First-principles data

Si vacancy near the interface in a HfO2/SiO2/Si(110) stack, 4.4 Å into the Si from interface 1, the upper (110) face of Si against SiO2, at a site bonded to 4 Si
functional: hybrid DFT (HSE06)
remark: one site in one model
net spin moment (charge state 0): 0.00 μB
shortest distance across the vacancy, Si-Si (charge state 0): 2.76 Å

O_i near the a-HfO2/a-In2O3 interface, 3.4 Å into the amorphous HfO2 from interface 2, bonded to 3 Hf + 1 O at charge 0, bonded to 3 Hf at charge -2
functional: hybrid DFT (HSE06)
remark: one site in one model
net spin moment (charge state 0): 0.00 μB
length of the O atom's shortest bond, to O (charge state 0): 1.447 Å
intrinsic atomic orbital (IAO) charge of the O atom (charge state 0): -0.38 e

one O atom on free-standing single-layer 1H-MoS2 with an opposite-face S divacancy of minimal separation, at the transition state for passing through
functional: rev-vdW-DF2 on r2SCAN+rVV10 geometries
remark: bonds of the sheet break open
net spin moment: 2 μB

O-deficient site (V_O) with added N close to the a-La2O3/a-HfO2 interface, 0.5 Å into the amorphous HfO2 from interface 1
functional: hybrid DFT (HSE06)
remark: one site in one model
net spin moment (charge state +3): 0.00 μB
length of the N atom's shortest bond, to O (charge state +3): 1.394 Å
intrinsic atomic orbital (IAO) charge of the N atom (charge state +3): -0.13 e

a Si vacancy near the interface of SiO2 on Si0.5Ge0.5(001) strained to Si, 0.9 Å into the Si0.5Ge0.5 from interface 1, at a site bonded to 1 Ge + 2 O + 1 Si
functional: hybrid DFT (HSE06)
remark: one site in one model; the defect moves or rebonds away from this site
net spin moment (charge state 0): 0.00 μB
shortest distance across the vacancy, O-Si (charge state 0): 1.62 Å

near-interfacial oxygen vacancy in the GeO2/Ge(001) system, 0.4 Å into the amorphous GeO2 from interface 1, at a site bonded to 2 Ge
functional: hybrid DFT (HSE06)
remark: one site in one model
net spin moment (charge state -1): 1 μB
shortest distance across the vacancy, Ge-Ge (charge state -1): 3.21 Å
largest Hirshfeld spin of one atom, on Ge (charge state -1): 0.26 μB

P_Si–H complex near the Si(001)/Si2N2O interface, 3.5 Å into the Si from interface 1
functional: hybrid DFT (HSE06)
remark: one site in one model
net spin moment (charge state +2): 0.00 μB

interstitial H atom near the interface of a SiO2 layer on Si(111), 3.4 Å into the amorphous SiO2 from interface 1, bonded to 1 O at charge +1, bonded to 1 Si at charge -1
functional: hybrid DFT (HSE06)
remark: one site in one model; its rebonding leaves an atom further out short of a bond; the H stays a proton, with its electrons on the stack's own atoms
net spin moment (charge state 0): 1 μB
length of the H atom's shortest bond, to O (charge state 0): 0.965 Å
intrinsic atomic orbital (IAO) charge of the H atom (charge state 0): 0.40 e
largest Hirshfeld spin of one atom, on Si (charge state 0): 0.51 μB

N on O's site near the interface of SiO2 on the polar faces of GaN, 1.3 Å into the amorphous SiO2 from interface 1, the Ga face, (0001), of GaN against SiO2, at a site bonded to 1 Ga + 1 Si
functional: hybrid DFT (HSE06)
remark: one site in one model
net spin moment (charge state -1): 0.00 μB
length of the N atom's shortest bond, to Si (charge state -1): 1.716 Å
intrinsic atomic orbital (IAO) charge of the N atom (charge state -1): -0.97 e

an O vacancy near the interface of amorphous SiO2 on β-Ga2O3(010), 0.9 Å into the β-Ga2O3 from interface 1, at a site bonded to 3 Ga
functional: hybrid DFT (HSE06)
remark: one site in one model
net spin moment (charge state +2): 0.00 μB
shortest distance across the vacancy, Ga-Ga (charge state +2): 4.05 Å

C on Si's site near the interface of SiO2 on 4H-SiC(11-20), 4.8 Å into the amorphous SiO2 from interface 2, at a site bonded to 4 O
functional: hybrid DFT (HSE06)
remark: one site in one model
net spin moment (charge state 0): 0.00 μB
length of the C atom's shortest bond, to O (charge state 0): 1.371 Å
intrinsic atomic orbital (IAO) charge of the C atom (charge state 0): 0.80 e

interstitial H atom near the interface of HfO2 with GaN(0001), 5.1 Å into the GaN from interface 2, the N face, (000-1), of GaN against HfO2, bonded to 1 N at charge +1, bonded to 3 Ga at charge -1
functional: hybrid DFT (HSE06)
remark: one site in one model
net spin moment (charge state -1): 0.00 μB
length of the H atom's shortest bond, to Ga (charge state -1): 1.813 Å
intrinsic atomic orbital (IAO) charge of the H atom (charge state -1): -0.24 e